Calculated properties

amorphous ternary oxide containing gallium and zinc in a mole ratio of 5 to 1, Ga atom (neighbours O at 1.77, 1.89 and 1.90 Å; nearest metal Ga at 2.51 Å; 2.41 Å from the defect) at an O vacancy holding one H (charge 0; as H on metal; the missing O was bonded to 3 Ga; nearest metals Ga at 1.7 Å, Ga at 1.8 Å, Ga at 2.4 Å, Ga at 3.4 Å and Ga at 3.7 Å) / HSE06 on r2SCAN geometries (remark: not checked against measurements; a learned potential made the glass; this method's Ga and In couplings were 30 to 70% too small in two measured radicals; the isotropic part lacks core polarization; this form is never the stable one in HSE06) / ⁶⁹Ga isotropic HFC constant 597 MHz / principal value of A(⁶⁹Ga) with the smallest magnitude 527 MHz / intermediate-magnitude principal component of the gallium-69 hyperfine interaction 535 MHz / principal ⁶⁹Ga hyperfine coupling constant of largest magnitude 727 MHz
non-crystalline InGaZnO4 formed by cooling at 3 kelvin per picosecond, Ga atom (neighbours O at 1.82, 1.86, 1.87 and 1.90 Å; nearest metal Zn at 2.98 Å; 4.54 Å from the defect) at an O vacancy (charge +1; the missing O was bonded to 1 Ga and 2 Zn; nearest metals Ga at 1.8 Å, Zn at 2.1 Å, Zn at 2.1 Å, Zn at 3.2 Å and Zn at 3.5 Å) / LAK on r2SCAN geometries (remark: not checked against measurements; a learned potential made the glass; the isotropic part lacks core polarization; this form is never the stable one in HSE06) / ⁶⁹Ga isotropic HFC constant 79.4 MHz / principal value of A(⁶⁹Ga) with the smallest magnitude 76.1 MHz / intermediate-magnitude principal component of the gallium-69 hyperfine interaction 76.5 MHz / principal ⁶⁹Ga hyperfine coupling constant of largest magnitude 85.5 MHz
amorphous Ga2O3, Ga atom (neighbours O at 1.80, 1.82, 1.84 and 1.85 Å; nearest metal Ga at 2.83 Å; 2.65 Å from the defect) at interstitial H (charge 0; as H on metal; nearest metals Ga at 1.8 Å, Ga at 2.2 Å, Ga at 2.6 Å, Ga at 2.8 Å and Ga at 3.4 Å) / HSE06 on r2SCAN geometries (remark: a learned potential made the glass; this method's Ga and In couplings were 30 to 70% too small in two measured radicals; the isotropic part lacks core polarization; this form is never the stable one in HSE06) / ⁶⁹Ga isotropic HFC constant -16.7 MHz / principal value of A(⁶⁹Ga) with the smallest magnitude -16.4 MHz / intermediate-magnitude principal component of the gallium-69 hyperfine interaction -16.5 MHz / principal ⁶⁹Ga hyperfine coupling constant of largest magnitude -17.3 MHz